DFT results

SiO₂ glass, one CH4 molecule, most stable site in a single supercell, center 3.01 Å from the nearest unperturbed host atom, shortest guest–host distance d(H–O) = 2.68 Å, static by r²SCAN+rVV10 (remark: a learned potential made the glass) => harmonic wavenumber ν̃ of the highest-frequency guest mode in a rigid glass matrix 3160 cm^-1, 2nd highest harmonic eigenfrequency of the guest with the glass immobilised 3150 cm^-1, 3rd largest harmonic wavenumber of the guest species with the host immobilized 3130 cm^-1, guest harm. vib. freq. (4th highest, glass fixed) 3020 cm^-1, guest harm. vib. freq. (5th highest, glass fixed) 1540 cm^-1, guest harm. vib. freq. (6th highest, glass fixed) 1540 cm^-1